Simulation summary

r2SCAN gives In3Ga3P2As4 [C222] a volume per atom of 24.6 Å^3/atom.

HSE06 predicts that Li3PSe4 [I-42m] has a volume per atom of 22.9 Å^3/atom.

SOGGA gives CaPb2Te3 [P-3m1] a volume per atom of 32.5 Å^3/atom.

PBEsol gives Ti4CdAg [Pmmn] a volume per atom of 17.1 Å^3/atom.

PBEsol gives Sc3ZnGa3Ge2 [P-62m] a volume per atom of 17.2 Å^3/atom.

r2SCAN gives Ti4TaAl5 [P4/mmm] a volume per atom of 16.1 Å^3/atom.

vdW-DF-cx predicts that KLiHgF6 [P312] has a volume per atom of 16.7 Å^3/atom.

PBEsol predicts that Hf5In3 [P4/mmm] has a volume per atom of 21.2 Å^3/atom.

PET-MAD-S 1.6 (machine-learned potential) predicts that Mg2ZrAgAuGa2 [P2/m] has a volume per atom of 18.8 Å^3/atom.

PBEsol predicts that PdAuSn [I4mm] has a volume per atom of 17.8 Å^3/atom.

r2SCAN gives Ta5Ru3 [P4/mmm] a volume per atom of 16.3 Å^3/atom.

HSE06 gives ordered Cs0.5Li0.5CuBr2 [I222] a volume per atom of 34.3 Å^3/atom.